{"formula": "CuAu-I ordered InGaAs2", "sg": "P-4m2", "case": "Be on Ga's site next to a vacancy of As, an ordered alloy, in its lowest form at each charge", "xc": "r2SCAN", "remark": "not checked against measurements", "relaxation volume of the defect with charge +2, electron chemical potential at the VBM [Å3]": 12.6, "trace of the relaxation volume tensor for q = +2, EF at the CBM [Å3]": 43.3, "strain derivative of the defect formation energy, dE_f/dε, for biaxial tension in the (001) plane, q = +2, EF at the VBM [meV/%]": -122, "strain coefficient of the formation energy (tension positive) for uniaxial loading along [100] of the tetragonal cell with free lateral relaxation, most negative or least positive over orientations, charge +2, Fermi level at EV [meV/%]": -101, "max. dE_f/dε over orientations (uniaxial stress ∥ [100], tetragonal cell, tensile ε > 0, q = +2, EF = E_VBM) [meV/%]": -19}
{"formula": "monoclinic HfO2", "sg": "P21/c", "case": "Si on Hf's site next to Si on Hf's site, in its lowest form at each charge", "xc": "r2SCAN", "remark": "not checked against measurements", "relaxation volume of the defect with charge 0 [Å3]": -1.5, "strain derivative of the formation energy in charge state 0 under tensile biaxial strain in the (001) plane [meV/%]": 174, "formation energy change per unit tensile strain under [100] uniaxial stress, defect charge 0 [meV/%]": -38}
{"formula": "beta-Si3N4", "sg": "P63/m", "case": "Si-Ti pair (Si_N–Ti_Si), in its lowest form at each charge", "xc": "HSE06", "remark": "not checked against measurements", "relaxation volume of the defect with charge 0 [Å3]": 4.8}
{"formula": "4H-SiC", "case": "defect pair of substitutional vanadium on the Si site and a F interstitial, in its lowest form at each charge", "xc": "DD-r²SCAN", "remark": "not checked against measurements", "relaxation volume of the defect with charge 0 [Å3]": 10.4, "strain derivative of the formation energy in charge state 0 under tensile biaxial strain in the (001) plane [meV/%]": -288, "strain sensitivity of the defect formation energy under [100] uniaxial tensile stress, signed minimum over orientations (q = 0) [meV/%]": -120, "strain sensitivity of the defect formation energy under [100] uniaxial tensile stress, signed maximum over orientations (q = 0) [meV/%]": -105}
{"formula": "monoclinic ZrO2", "case": "Ta-vacancy pair (Ta_Zr–Va_O), in its lowest form at each charge", "xc": "DD-r²SCAN", "remark": "not checked against measurements", "relaxation volume of the defect with charge +1, electron chemical potential at the VBM [Å3]": -6.0, "trace of the relaxation volume tensor for q = +1, EF at the CBM [Å3]": -5.7, "strain derivative of the defect formation energy, dE_f/dε, for biaxial tension in the (001) plane, q = +1, EF at the VBM [meV/%]": 94, "first derivative of the defect formation energy with respect to tensile strain, [100] uniaxial stress, q = +1, Fermi level pinned at the top of the valence band [meV/%]": 58}
{"formula": "diamond cubic Si", "sg": "Fd-3m", "case": "In on Si's site next to In on Si's site, in its lowest form at each charge", "xc": "DD-r²SCAN", "relaxation volume of the defect with charge -1, electron chemical potential at the VBM [Å3]": 22.2, "trace of the relaxation volume tensor for q = -1, EF at the CBM [Å3]": 25.0, "strain derivative of the defect formation energy, dE_f/dε, for biaxial tension in the (001) plane, q = -1, EF at the VBM [meV/%]": -174, "rate of change of the formation energy with uniaxial-stress tensile strain along [110], q = -1, Fermi energy at the valence band edge, lowest value over orientations [meV/%]": -114, "strain coefficient of the formation energy (tension positive) for uniaxial loading along [110] with free lateral relaxation, most positive over orientations, charge -1, Fermi level at EV [meV/%]": -49}
{"formula": "zinc-blende Si0.5Ge0.5", "case": "Sn-vacancy pair (Sn_Ge–Va_Si), an ordered alloy, in its lowest form at each charge", "xc": "DD-r²SCAN", "remark": "not checked against measurements", "relaxation volume of the defect with charge -1, electron chemical potential at the VBM [Å3]": -11.2, "trace of the relaxation volume tensor for q = -1, EF at the CBM [Å3]": -8.5, "minimum dE_f/dε over defect orientations for biaxial tensile strain in the (001) plane, q = -1, EF at the VBM [meV/%]": 41, "maximum dE_f/dε over defect orientations for biaxial tensile strain in the (001) plane, q = -1, EF at the VBM [meV/%]": 97, "rate of change of the formation energy with uniaxial-stress tensile strain along [110], q = -1, Fermi energy at the valence band edge, lowest value over orientations [meV/%]": -58, "strain coefficient of the formation energy (tension positive) for uniaxial loading along [110] with free lateral relaxation, most positive over orientations, charge -1, Fermi level at EV [meV/%]": 108}
{"formula": "corundum (Al2O3)", "case": "N-Zr pair (N_O–Zr_Al), in its lowest form at each charge", "xc": "DD-r²SCAN", "remark": "not checked against measurements", "relaxation volume of the defect with charge 0 [Å3]": 12.3, "strain derivative of the formation energy in charge state 0 under tensile biaxial strain in the (001) plane [meV/%]": -373, "strain sensitivity of the defect formation energy under [100] uniaxial tensile stress, signed minimum over orientations (q = 0) [meV/%]": -137, "strain sensitivity of the defect formation energy under [100] uniaxial tensile stress, signed maximum over orientations (q = 0) [meV/%]": -124}